Computed values

- CuFe7 in #225: OFR2 density of states within about 0.2 eV of the Fermi energy 0.924 states/eV per atom, spin polarisation of the electronic states near the Fermi level -65.70 %, maximum site-projected spin moment 2.612 μB
- CdCr2GeO6 in R3: DD-RSH-CAM maximum site-projected spin moment 2.684 μB